With r²SCAN, we obtain for Zr-doped Zn2SnO4 (P4122), 6.25% Zr_Zn, 1.5×10²¹ cm⁻³ (periodic array of neutral dopants, site beside 6 O, at the undoped r2SCAN lattice, site symmetry 2, no spin-orbit coupling) (remark: not checked against measurements; another form is close in energy, and other methods may prefer it) an ε_F − ε_c for rigid undoped-host bands at matched electron concentration of 1.912 eV and a DOS at the Fermi level in the rigid-band approximation (undoped host, same electron density) of 3.6e+21 per eV per cm³.
With r²SCAN-D4/SMD//B3LYP-D4, we obtain for HF2⁻-mediated Si–N bond breaking in the Si(NH2)3-NH2 cluster model of silicon nitride in water (6 further explicit waters, etchant at 1 mol/L, associative path) (remark: this method missed its lab check; ωB97M-V's Si-N barriers are far below those from measured etch rates) a ΔG‡ at 25 °C (maximum rise in G from the reactants or any prior minimum) of 26.4 kJ/mol and a log10 of the per-bond transition state theory rate in s⁻¹ at 25 °C in 1 M etchant of 8.2.
Calculations on the abstraction MoCl4(g) + GeH3(g) → MoCl3(g) + GeH3Cl(g) with transition-state theory with Eckart tunneling on ωB97M-V//ωB97X-D3(BJ) (remark: not checked against measurements; overstated, as the saddle lies below the reactants) yield a log10 of the high-pressure-limit rate constant (cm³ molecule⁻¹ s⁻¹) at 100 °C of -10.4, a log10 of the high-pressure-limit rate constant (cm³ molecule⁻¹ s⁻¹) at 200 °C of -11.1, a log10 of the high-pressure-limit rate constant (cm³ molecule⁻¹ s⁻¹) at 300 °C of -11.5 and a log10 of the high-pressure-limit rate constant (cm³ molecule⁻¹ s⁻¹) at 400 °C of -11.8.
With PBEsol with a finer k-mesh on r²SCAN+rVV10 geometries, we obtain for a shorted metal-ferroelectric-metal structure of Pca2_1 HfO2(001) with Ta(110) as top and bottom electrodes (8 cation planes thick, bcc Ta strained to fit the film, abrupt single-domain model, polarization counted from cubic fluorite) (remark: the same calculation in r2SCAN+rVV10 missed its lab check; includes any change in the interface's bonding) a change in the interfacial barrier E_C − E_F on ferroelectric switching (P away from minus toward the electrode) of -0.63 eV.
With HSE06 on r²SCAN geometries, we obtain for a Zn atom (bonded to 4 O; 2.73 Å from the defect) at interstitial H (charge -1; as H on metal; nearest metals Ga at 1.6 Å, In at 1.9 Å, Zn at 2.7 Å, Zn at 3.0 Å and Ga at 3.2 Å) in amorphous mixed oxide of indium, gallium and zinc in the atomic proportions 2:1:3 (remark: such values missed their lab check; a learned potential made the glass; usually not the lowest form at this charge) a C_Q (e²qQ/h) of ⁶⁷Zn of -12.1 MHz.
Calculations on the reaction SiH3CH3* → SiH2CH3* + H* on Si-terminated MnP-type RhSi(011) (axes b < a < c) precovered with 8.8 Cl per nm² (1.58 nm² cell) with RPBE//rev-vdW-DF2 (remark: it binds differently on the clean surface) yield an E_TS(covered) − E_TS(clean), both relative to the gas phase of 0.91 eV.
Calculations on the protolysis reaction YCl3(g) + HN(CH3)2(g) → Y(N(CH3)2)Cl2(g) + HCl(g) with r²SCAN-D4//ωB97X-D3(BJ) (remark: the same calculation in ωB97M-V missed its lab check on transition metals' reaction enthalpies) yield a reaction enthalpy ΔH_r (298 K) of 105.6 kJ/mol.
Calculations on Ni on Zr's site in monoclinic ZrO2 in P21/c (charge 0, spin 1, about C1 symmetry, nucleus: O with 1 Ni at 2.18 Å and 2 Zr at 2.25 to 2.28 Å, 2.18 Å from the atom with the most spin) with HSE (remark: a lower, rearranged state exists) yield an isotropic ¹⁷O hyperfine constant A_iso of -45.4 MHz, an anisotropic ¹⁷O hyperfine coupling constant b (A∥ = a + 2b) of -63.5 MHz, a ¹⁷O NQCC of -15.0 MHz, a η_Q of 0.18, a Voronoi atomic spin population ρ of 0.962 electrons and a local s-channel spin population (PAW-sphere projection) of 0.018 electrons.
With vdW-DF2, we obtain for W(CO)6 adsorbed on θ-TaN(0001), with a full layer of NH in the places of the next N (coverage 1.12 per nm², intact) (remark: not checked against measurements; an idealized termination) an adsorption energy (negative if bound) of -0.43 eV.
Calculations on a Si atom (bonded to 3 N at 1.76 to 1.87 Å and 1 Si at 2.50 Å; 2.1 Å from the defect's centre; 1.1 Å into the amorphous Si3N4 from the interface) at an N vacancy (charge -1; 1.2 Å into the amorphous Si3N4 from the interface) in a stack of Si3N4/Si(111) stack with HSE (remark: one small model of the interface) yield a net charge on Si from ground-state IAO population analysis of 0.86 e.
Calculations on a Si vacancy near the interface of SiO2 on Si(001) (model 3) (3.4 Å into the Si from interface 1, at a site bonded to 4 Si) with HSE (remark: one site in one model; a nearby site is lower; a lower state of another sort isn't counted; includes a wider rearrangement of the stack; this method missed its lab check) yield a defect level for the vertical transition from charge 0 to -1, measured from the silicon valence band edge of 1.21 eV, a relaxation energy after the vertical transition from charge 0 to -1 of 0.29 eV, a defect level for the vertical transition from charge -1 to 0, measured from the silicon valence band edge of 0.61 eV, a relaxation energy after the vertical transition from charge -1 to 0 of 0.30 eV and a ΔQ (0/-1) of 4.3 amu^½ Å.
Calculations on aqueous-phase rupture of the Si–O linkage in Si(OH)F2-OSi(OH)3, a cluster mimicking SiO2, by OH⁻ in the presence of N(CH3)4⁺ (3 further explicit waters, etchant at 1 mol/L, its parts already together, associative path) with r²SCAN-D4/SMD//B3LYP-D4 (remark: this method missed its lab check; the change with temperature is unreliable) yield a log10 of the reaction rate per bond in 1/s from the Eyring equation at 80 °C with the preassociated etchant complex at 1 M of 3.2.
Calculations on randomly distributed substitutional Ru on Ni sites in NiAl in Pm-3m (6.1 per 100 lattice sites, or 12% of the Ni sites) with GGA-PBEsol yield a smallest nearest-neighbour separation between ruthenium atoms of 2.93 Å, a shortest Ru–Ni distance of 2.81 Å, a shortest Ru–Al distance of 2.48 Å, a smallest nearest-neighbour separation between nickel atoms of 2.79 Å, a shortest Ni–Al distance of 2.42 Å and a smallest nearest-neighbour separation between aluminum atoms of 2.78 Å.
With r²SCAN+rVV10, we obtain for the reaction Si-N + CH3OH → Si-OCH3 + H-N of one molecule with one Si-N bond in amorphous Si2N2O (at one 1.73 Å bond picked for a low transition state, with the attacked Si bonded to 1 O and 3 N, and the leaving N to 3 Si at angles of 93° and 156° to the bond) (remark: barely checked against measurements; a learned potential made the glass; probably about 0.2 eV too low, to judge by coupled cluster on molecules; the attacked bond doesn't fully break; a higher saddle may lie on the way) an energy of the activated complex relative to the free gas and the bare glass of 0.90 eV.
With r²SCAN, we obtain for a single interstitial Ta atom in a-SiO2 (charge +1, mean over cells) (remark: this method missed its lab check; a learned potential made the glass; a lower path may be missing; an electronic state is unsure) an energy barrier to migrate 10 Å from the most stable site of 3.61 eV.
With HSE, we obtain for substitutional Y on the Hf site in polar orthorhombic HfO2 in Pca21 (charge 0, spin 1/2, about C1 symmetry, nucleus: O with 3 Hf at 2.05 to 2.15 Å, 2.71 Å from the atom with the most spin) (remark: a lower, rearranged state exists; the defect's images may have set the spin's place; the electron may be partly the host's own) a PAW-sphere p spin population of the atom of 0.033 electrons.
With PBEsol on HSE06 geometries, we obtain for a complex of As on the Ga site and Ga on the As site in GaAs (charge -1, spin 1/2, about C3v symmetry, nucleus: As with 4 Ga at 2.45 to 2.46 Å, 3.93 Å from the atom with the most spin, mean of 6 alike) (remark: this charge is never the stable one; the isotropic part lacks core polarization; in a test radical the isotropic part was over 25% off the all-electron value) an A_iso(⁷⁵As) of 74.4 MHz and a ⁷⁵As dipolar hyperfine coupling A_dip (A∥ = A_iso + 2A_dip) of 3.07 MHz.
Calculations on randomly placed S atoms on Ru sites in Ru in P63/mmc (12.0 per 100 lattice sites, atoms at rest, averaged over directions) with PBEsol + Kubo-Greenwood (remark: many defects may have changed form on relaxing) yield a residual electrical resistivity of 73.5 micro-ohm cm and a specific residual resistivity of the defects ρ_0/c of 6.1 μΩ cm per % of sites.
Calculations on ZnO in P63mc (wurtzite structure, in uniaxial strain normal to (11-20), lateral lattice held) with r²SCAN yield a longitudinal stiffness coefficient in the linear elastic regime of 212 GPa.
With rev-vdW-DF2, we obtain for an ordered monolayer of the thiol C6HF5S (R-SH → RS* + ½ H2, R = pentafluorophenyl) on bare Mo(110) (3.58 molecules per nm², 2 per cell) (remark: not checked against measurements) a reaction energy per molecule relative to the uncoated surface and gas-phase molecules (negative = favorable) of -2.72 eV, a ΔE_rxn per unit area (vs uncoated surface + gas, negative if exothermic) of -9.7 eV/nm² and a bare-substrate work function of 4.85 eV.
Calculations on aqueous complex formation ([Zr(OH)2(H2O)6]^2+ + C10H16N2O8 = [Zr(C10H14N2O8)(H2O)2]^2+ + 6 H2O) (ligand, in any protonation state: ethylenediaminetetraacetate) with PBE0-D3(BJ)/SMD//B3LYP-D4 with 12 explicit outer waters (remark: not checked against measurements, and ωB97M-V/SMD's mean absolute error on binding constants is 2.5 log units; a species often fell apart among outer waters) yield a decimal logarithm of the equilibrium constant K at 25 °C of 20.5.
With TASK, we obtain for a Ga vacancy near the interface between HfO2 and GaN(0001) (0.9 Å into the GaN from interface 1, the Ga face, (0001), of GaN against HfO2, at a site bonded to 3 N + 1 O) (remark: one site in one model; the defect moves or rebonds away from this site; includes a wider rearrangement of the stack; not converged with the cell's size; the same calculation in HSE06 missed its lab check) an effective correlation energy U for defect charge q = +3 of 1.48 eV, an effective correlation energy U for defect charge q = +2 of -0.39 eV, an effective correlation energy U for defect charge q = +1 of 1.00 eV and an effective correlation energy U for defect charge q = 0 of -1.82 eV.
With r²SCAN+rVV10//rev-vdW-DF2, we obtain for solid B3N9Cl6 (SMILES N#[N+]N1[B-](Cl)(Cl)N([N+]#N)[B-](Cl)(Cl)N([N+]#N)[B-]1(Cl)Cl) (molecular crystal, space group P21/c, 4 formula units per primitive cell) (remark: the same calculation in rev-vdW-DF2 missed its lab check on differences between like compounds; melting and decomposition are ignored; a very soft mode may overstate the entropy and pressure) a decadic logarithm of the saturation pressure p_sat in Pa at 0 °C of -2.0, a decadic logarithm of the saturation pressure p_sat in Pa at 25 °C of -0.3, a decadic logarithm of the saturation pressure p_sat in Pa at 50 °C of 1.1, a decadic logarithm of the saturation pressure p_sat in Pa at 100 °C of 3.3 and a T_sub at a vapor pressure of 1 Torr of 346 K.
With r²SCAN, we obtain for substitutional Re on the W site in WSi2 in I4/mmm a Bader charge on Re of -0.63 e, an atomic magnetic moment of rhenium of 0 Bohr magnetons, a relaxation volume ΔV_rel of -1.6 Å3, a minimum Re-Si distance of 2.62 Å and a minimum Re-W distance of 3.19 Å.